Simulation summary

We ran PBEsol on Ti5NbRu6 (Immm) (remark: without LO-TO splitting) and found that its top zone-centre optical mode is 321 cm-1.
We ran SevenNet-0 (machine-learned potential) on BaSrBiF2 (I4mm) (remark: without LO-TO splitting) and found that its top zone-centre optical mode is 235 cm-1.